Calculated properties

ZrVZn<sub>4</sub> (11-20) surface in P6<sub>3</sub>mc by r2SCAN -> surface energy γ 1.72 J/m2